We ran r²SCAN on GaZnMg₂Ba [I4mm, No. 107] and found that its K0 is 38 GPa.

We ran r2SCAN+rVV10 on C₁₂H₁₁N₃ [P2₁, No. 4] and found that its K0 is 13 GPa.

When C₁₀H₁₂ClNO₃ [P2₁, No. 4] is calculated with r2SCAN+rVV10, the K0 is 15 GPa.

We ran r²SCAN on SrGe₇P₁₂ [R3̄, No. 148] and found that its K0 is 49 GPa.

We ran r2SCAN+rVV10 on C₈H₄K₂O₄ [P2₁/c, No. 14] and found that its K0 is 26 GPa.

We ran r²SCAN on Al₄Ni₅Ti [P4/mmm, No. 123] and found that its K0 is 175 GPa.

We ran r2SCAN+rVV10 on Sb₄As₂Se₃ [C2/m, No. 12] and found that its K0 is 33 GPa.

We ran r²SCAN on TaCuO₃ [C2/m, No. 12] and found that its K0 is 62 GPa.

We ran r²SCAN on CuY₂Se [Cmcm, No. 63] and found that its K0 is 77 GPa.

We ran r²SCAN on VW3Cr2B4 [Amm2] and found that its K0 is 333 GPa.

When BaAuInGa2 [Imm2] is calculated with r²SCAN, the K0 is 59 GPa.

We ran r2SCAN+rVV10 on ScAuTe₂ [Amm2, No. 38] and found that its K0 is 68 GPa.